Computed values

Within PBE, a (1 1 0) slab of orthorhombic ordered Hf0.5Ti0.5Si2 (F222) (6.4 Å film) is found to have a work function of 4.04 eV.